DFT results

PBEsol run on InGaAl2O6 (R3), neutral Ga vacancy, 40-atom cell finished: total spin magnetic moment of the cell = 3 μ_B, highest spin magnetic moment among all atomic sites = 0.347 μ_B
PBEsol run on GeAsSe, Al_Ge defect (site 2 of 2) in a sheet, 1 in 8 (remark: doubtful: the moment doesn't fit the electron count, so bands are partly filled on this k-mesh) finished: total spin magnetic moment of the cell = 0.546 μ_B, highest spin magnetic moment among all atomic sites = 0.033 μ_B
r2SCAN run on Li3NbS4 (P-43m), As substituting for S, 1 in 16 finished: total spin magnetic moment of the cell = 0.998 μ_B, highest spin magnetic moment among all atomic sites = 0.329 μ_B
PBE run on Hg4Zn4S7Se (P3m1), Bi substituting for S (site 4 of 7), 4.76% Bi (remark: doubtful: the moment doesn't fit the electron count, so bands are partly filled on this k-mesh) finished: total spin magnetic moment of the cell = 0.778 μ_B, highest spin magnetic moment among all atomic sites = 0.113 μ_B
PBE+D3(BJ) run on In3GaSe2S2 (P3m1), Ge_In defect (next to 1 Ga and 3 S), 8.33% Ge (remark: doubtful: the moment doesn't fit the electron count, so bands are partly filled on this k-mesh) finished: total spin magnetic moment of the cell = 0.666 μ_B, highest spin magnetic moment among all atomic sites = 0.079 μ_B
revTPSS run on full-Heusler TaFe2Al (Fm-3m), Co substituting for Fe, 1 in 16 (remark: doubtful) finished: total spin magnetic moment of the cell = 1 μ_B
PBEsol+D3 run on Ga5As4Sb (Cm), Va_Ga^0 defect (site 1 of 5), 30-atom cell (remark: doubtful: the moment doesn't fit the electron count, so bands are partly filled on this k-mesh) finished: total spin magnetic moment of the cell = 0.555 μ_B, highest spin magnetic moment among all atomic sites = 0.059 μ_B
r2SCAN run on cubic Hf3N4, Si_N defect, 1 in 16 (remark: doubtful) finished: total spin magnetic moment of the cell = 0.467 μ_B, highest spin magnetic moment among all atomic sites = 0.068 μ_B
LDA run on In2SeS (P3m1), Zn_In defect (site 3 of 4), 1 in 16 (remark: doubtful) finished: total spin magnetic moment of the cell = 0.498 μ_B, highest spin magnetic moment among all atomic sites = 0.044 μ_B
PBEsol run on rock-salt ScN (Fm-3m), neutral C interstitial, 54-atom cell finished: total spin magnetic moment of the cell = 0.003 μ_B, highest spin magnetic moment among all atomic sites = 0.000 μ_B
r2SCAN run on MgCr2O4 (I41/amd), Cl_O defect, 1 in 16 (remark: doubtful) finished: total spin magnetic moment of the cell = 0.292 μ_B, highest spin magnetic moment among all atomic sites = 2.587 μ_B
HSE06 run on B2 CsI, I_i^0 defect, 32-atom cell (remark: doubtful) finished: total spin magnetic moment of the cell = 1 μ_B
PBE run on WMoSSe3 (P3m1), In_Mo defect, 1 in 4 (remark: doubtful) finished: total spin magnetic moment of the cell = 0.000 μ_B, highest spin magnetic moment among all atomic sites = 0.000 μ_B
LDA run on WMoSTe3 (P3m1), Va_Te^0 defect (site 3 of 3), 24-atom cell finished: total spin magnetic moment of the cell = 0.090 μ_B, highest spin magnetic moment among all atomic sites = 0.028 μ_B
HSEsol run on HgZnS2 (P3m1), Sb_Hg defect (site 2 of 3), 1 in 9 (remark: doubtful) finished: total spin magnetic moment of the cell = 0.500 μ_B, highest spin magnetic moment among all atomic sites = 0.102 μ_B
r2SCAN+D3(BJ) run on hexagonal ZnIn2S4 (P63mc), Fe_Zn defect, 1 in 6 (remark: doubtful: the moment doesn't fit the electron count, so bands are partly filled on this k-mesh) finished: total spin magnetic moment of the cell = 4.131 μ_B, highest spin magnetic moment among all atomic sites = 3.454 μ_B
r2SCAN+D3(BJ)-ATM run on Ba2SrTi3O9 (Pm), Ti_Ba^0 defect (site 2 of 2), 30-atom cell (remark: doubtful: the moment doesn't fit the electron count, so bands are partly filled on this k-mesh) finished: total spin magnetic moment of the cell = 1.875 μ_B, highest spin magnetic moment among all atomic sites = 0.785 μ_B
mBJ run on cubic SrF2, Se_F defect, 1 in 16 finished: total spin magnetic moment of the cell = 1 μ_B, highest spin magnetic moment among all atomic sites = 0.691 μ_B
r2SCAN run on Li2MnFeV2O8 (C2/m), Va_O^0 defect (next to 1 Li, 1 Mn and 1 V), 42-atom cell finished: total spin magnetic moment of the cell = 27 μ_B, highest spin magnetic moment among all atomic sites = 3.946 μ_B
PBEsol run on PbGeSi14 (P-42m), Al substituting for Si (site 5 of 5), 1 in 28 (remark: doubtful) finished: total spin magnetic moment of the cell = 0.002 μ_B, highest spin magnetic moment among all atomic sites = 0.000 μ_B
PBE+D3(BJ) run on ZnSiN2 (P3m1), Va_N^0 defect (next to 1 Si), 36-atom cell (remark: doubtful) finished: total spin magnetic moment of the cell = 1 μ_B
r2SCAN+rVV10 run on Ge3Si (C2/m), Mn_Si defect, 1 in 12 (remark: doubtful: the moment doesn't fit the electron count, so bands are partly filled on this k-mesh) finished: total spin magnetic moment of the cell = 3.508 μ_B, highest spin magnetic moment among all atomic sites = 3.581 μ_B
LDA run on CsCl (Pm-3m), Se_Cl defect, 1 in 16 finished: total spin magnetic moment of the cell = 1 μ_B, highest spin magnetic moment among all atomic sites = 0.342 μ_B
PBEsol run on Ga5Al2Sb7 (Imm2), Va_Ga^0 defect (site 2 of 3), 28-atom cell (remark: doubtful) finished: total spin magnetic moment of the cell = 0.220 μ_B, highest spin magnetic moment among all atomic sites = 0.034 μ_B